DFT results

the reaction CH3N(CH2)CH3* → CH3N(CH)CH3* + H* on Al/Rh-terminated RhAl(110); r2SCAN+rVV10//rev-vdW-DF2 (remark: not checked against measurements); ΔE_r (each adsorbed species calculated separately) 0.10 eV
amorphous HfO2 with 6.7 OH per nm², reaction O-[C4H12NSi]* + MoCl5 → O-MoCl4* + [C4H12NSi]Cl at a full inhibitor layer of bis(dimethylamino)dimethylsilane (bound by SiMe2(NMe2)2 + H* → SiC4H12N* + C2H7N; 1.7 per nm²), 1.19 nm² cell; r2SCAN+rVV10 (remark: an unconfirmed saddle; one patch of a glass that a learned potential made; other bonds change too); reacting Si-Cl distance at the transition state 2.39 Å; reacting Mo-O distance at the transition state 1.74 Å; reacting Si-O distance at the transition state 2.10 Å; reacting Mo-Cl distance at the transition state 2.54 Å
polar orthorhombic (Pca21) HfO2 with Ni on 6.25% of the cation sites and compensating vacancies on 3.12% of the O sites, stress-free, one SQS (Hf30Ni2O62), homogeneous switching, polar layers become spacers and spacers become polar; DFT (PBEsol) (remark: not checked against measurements); energy difference between the reversed and initial states at fixed dopant positions 34.6 meV per formula unit; half the switched polarization along c 46.0 μC/cm2
amorphous In-Ga-Zn oxide (In:Ga:Zn = 3:2:1), O atom (bonded to 2 In, 1 Ga and 1 Zn at 1.86 to 2.44 Å), defect-free, quenched sample 2; r2SCAN with semicore states (remark: such values missed their lab check; a learned potential made the glass); ¹⁷O quadrupole coupling constant (C_Q) -3.73 MHz
amorphous Al2O3 film surface with an areal OH density of 7.2/nm², (tert-butyl)(dimethylamino)dimethylsilane adsorbed, surface cell area 1.11 nm²; ωB97M-V//r2SCAN+rVV10 (remark: not checked against measurements; one patch of a glass that a learned potential made; the slab has a lower form); molecular adsorption energy (negative if bound) -1.10 eV
dissociation of adsorbed H2 into 2 adsorbed H atoms on W(110); RPBE//rev-vdW-DF2; E_TS − E_IS, with the adsorbed reactant as initial state 0.05 eV; energy of the activated complex relative to the reactant in the gas phase -0.20 eV
α-quartz SiO2(0001) (9.7 geminal silanols per nm²) with adsorbed N2, molecular adsorption, coverage 0.70 nm⁻²; RPBE-D3//r2SCAN+rVV10 (remark: the same calculation in r2SCAN+rVV10 missed its lab check); electronic adsorption energy ΔE_ads, exothermic negative -0.12 eV
bare NiAl(110), O atom (bonded to O, and to Al and Ni of the surface; one of 2 alike) of intact adsorbed O3, coverage 1.08 per nm²; r2SCAN ΔSCF on r2SCAN+rVV10 geometries (remark: not checked against measurements; at best metastable, as a reacted form is lower); change in O 1s binding energy from that of O bonded to O in O3 vapour, after adding the surface's pre-adsorption work function -5.47 eV; O 1s BE shift due to initial-state effects (reference: O attached to one O in an isolated O3 molecule, after addition of the work function of the surface without adsorbate) -1.05 eV; final-state relaxation contribution to the O 1s chemical shift referenced to O bonded to O in the free O3 molecule with the pre-adsorption surface work function added -4.42 eV
w-AlN, C-for-N substitution (C(N)), net magnetization 1 μB (q = 0), 0 μB (q = -1); DD-r2SCAN (remark: this level is far from its measurements); E(0/-1) - E_VBM 2.23 eV; E_CBM - E(0/-1) 4.42 eV
short-circuited Mo(110)/Hf0.5Zr0.5O2(001)/Mo(110) capacitor with a polar Pca2_1 film, 8 cation planes thick, ordered alloy, bcc Mo strained to fit the film, abrupt single-domain model, polarization counted from cubic fluorite, with 1/2 O removed for each outermost cation at its top interface, at the top electrode; TASK on r2SCAN+rVV10 geometries (remark: the same calculation in r2SCAN+rVV10 missed its lab check; includes any change in the interface's bonding); ferroelectric modulation of the electron barrier height (polarisation away from minus towards the electrode) 0.57 eV
Sn adatom on free-standing 1H-WSe2 monolayer with a W monovacancy; HSE06+rVV10 on r2SCAN+rVV10 geometries (remark: the same calculation in r2SCAN+rVV10 missed its lab check); E_ads at the most favorable site, referenced to the isolated atom, positive for binding 5.59 eV; relative energy of the permeation transition state (reference: isolated atom) -3.20 eV; energy relative to an adatom on the pristine sheet at its deepest site -4.60 eV; energy difference between the penetration transition state and an adatom on the pristine sheet, positive if the transition state is higher -2.21 eV
amorphous In-Ga-Zn oxide (In:Ga:Zn = 1:1:4), In atom (neighbours O at 2.06, 2.06, 2.07, 2.08 and 2.58 Å; nearest metal Zn at 3.00 Å; 3.68 Å from the defect) at an O vacancy holding two H (charge +1; as two H on metals; the missing O was bonded to 1 In and 3 Zn; nearest metals Zn at 1.8 Å, Zn at 1.9 Å, Zn at 2.1 Å, In at 2.6 Å and Ga at 3.2 Å); HSE06 on r2SCAN geometries (remark: a learned potential made the glass; this method's Ga and In couplings were 30 to 70% too small in two measured radicals; the isotropic part lacks core polarization; this form is never the stable one in HSE06); ¹¹⁵In isotropic hyperfine coupling constant -28.9 MHz; principal ¹¹⁵In hyperfine coupling constant of least magnitude -26.6 MHz; principal value of A(¹¹⁵In) with the second-largest magnitude -29.8 MHz; largest-magnitude eigenvalue of the In-115 hyperfine matrix -30.3 MHz
anti-bixbyite Zn3N2; RPBE//rev-vdW-DF2 (remark: not checked against measurements); ΔH_f 0.24 eV/atom; vs measured: formation enthalpy = -5.4 kcal/mol (298.15 K)
aqueous cleavage of the Si-O bond of Si(OH)2-O in the ring Si(OH)2O(SiH2O)3 (a cluster model of SiO2) by F⁻, 3 additional explicit water molecules, 1 M etchant, associative mechanism; PBE0-D3(BJ)/SMD//B3LYP-D4 (remark: this method missed its lab check); ΔG‡(25 °C, largest rise from reactants or any earlier minimum) 60.8 kJ/mol; log10(k_Eyring/s⁻¹) per bond at 25 °C with 1 mol/L etchant 2.1
the gas-phase reaction MoF6 + NH3 → MoF5(NH2) + HF; CCSD(T)//PBE0-D3(BJ) (remark: not checked against measurements; the barrier from the reactants' complex may be much higher); ΔH‡ (298 K), one step, relative to separated reactants 65.7 kJ/mol
Cu5As2 (space group Ibam), r2SCAN structure, axes c < a < b; LAK; ballistic conductance per unit area across the (001) plane 0.519 ×10¹⁵ S/m²; ballistic conductance per unit area across the (100) plane 0.527 ×10¹⁵ S/m²; ballistic conductance per unit area across the (010) plane 0.513 ×10¹⁵ S/m²; ballistic conductance per unit area across the (110) plane 0.527 ×10¹⁵ S/m²; ballistic conductance per unit area across the (101) plane 0.530 ×10¹⁵ S/m²; ballistic conductance per unit area across the (011) plane 0.512 ×10¹⁵ S/m²
zinc blende Ge0.5Si0.5 (space group F-43m), vanadium-for-Si substitution, modeled as ordered, net defect charge -1 e, 2S = 2, defects at 1 × 10²⁶ m⁻³, scattering by free carriers omitted; HSE06 (partly with r2SCAN force constants) + T-matrix and Boltzmann transport (remark: the same calculation in r2SCAN missed its lab check on dopants that give free carriers; leaves out scattering by the defect's spin or reorientation; from a small supercell, whose images affect the defect strongly; the real, disordered material conducts heat much less well); mean phonon-defect scattering rate τ⁻¹ at a frequency of 0.5 THz 0.031 ns⁻¹; mean phonon-defect scattering rate τ⁻¹ at a frequency of 1 THz 0.55 ns⁻¹; mean phonon-defect scattering rate τ⁻¹ at a frequency of 1.5 THz 3.7 ns⁻¹; mean phonon-defect scattering rate τ⁻¹ at a frequency of 2 THz 26 ns⁻¹; mean phonon-defect scattering rate τ⁻¹ at a frequency of 3 THz 140 ns⁻¹; mean phonon-defect scattering rate τ⁻¹ at a frequency of 4 THz 76 ns⁻¹
interstitial Cl in amorphous In-Ga-Zn-O with an In:Ga:Zn atomic ratio of 1:2:1, E_F = E_CBM, with respect to ½Cl2, site geometry at charge -1: chloride ion, d(Cl–Zn) = 2.27 and 2.67 Å; HSE06 hybrid DFT (remark: a learned potential made the glass; not checked against measurements; one site in one model); formation energy of the defect in the -1 charge state -0.55 eV
NbCoSi (space group Pnma), r2SCAN structure, axes b < a < c; r2SCAN + spin-orbit coupling; ballistic conductance per unit area across the (111) plane 0.174 ×10¹⁵ S/m²
orthorhombic Si2N2O (space group Cmc21), C-for-N substitution (C(N)), defect charge -1, C1 point symmetry; RPBE at r2SCAN's lattice; interatomic distance d_C–Si from the defect C, averaged over 3 adjacent Si atoms 1.748 Å
Heusler InNi2Mg, single-crystalline, (111) top surface, in-plane current with I ⟂ [10-1], specularity parameter p = 0 at all surfaces; r2SCAN + a Boltzmann size-effect model (remark: not checked against measurements; its bulk resistivity comes from a calculation that missed its lab check); film resistivity ρ at t = 5 nm, T = 295 K 14.8 micro-ohm cm; film resistivity ρ at t = 10 nm, T = 295 K 10.7 micro-ohm cm; film resistivity ρ at t = 20 nm, T = 295 K 8.52 micro-ohm cm
Σ31 (651)[-111] symmetric tilt grain boundary in CsCl-type IrAl; PBEsol + Landauer transport (remark: the same calculation in r2SCAN missed its lab check on pure metals' clean boundaries; may not be converged); area-normalized resistance 5.82 fΩ m²; mean electron reflectivity 65.4 %; specific Landauer conductance (per unit area) 0.1125 ×10¹⁵ S/m²
hexagonal TaN (space group P-6m2), WC-type, [0001] tension under a constant hydrostatic pressure of 4 GPa, other stress components relaxed, stress and strain relative to the hydrostatic state; r2SCAN meta-GGA (remark: past the first instability in r2SCAN); shortest Ta–N bond length at peak stress among bonds present in the unstrained crystal 2.52 Å; max. Ta-N interatomic distance at max. stress (zero-strain neighbor list) 2.52 Å
the asymmetric 48.9° grain boundary (1 -4 0)/(-10 -2 7) (Σ51) in CsCl-type OsAl; PBEsol + spin-orbit coupling + Landauer transport (remark: the same calculation in r2SCAN missed its lab check on pure metals' clean boundaries; a lower structure may exist); area-normalized resistance 1.75 fΩ m²; 1 − T̄ for electrons incident from the (1 -4 0) grain (T̄ = mean transmission probability) 67.9 %; 1 − T̄ for electrons incident from the (-10 -2 7) grain (T̄ = mean transmission probability) 68.7 %; specific Landauer conductance (per unit area) 0.3899 ×10¹⁵ S/m²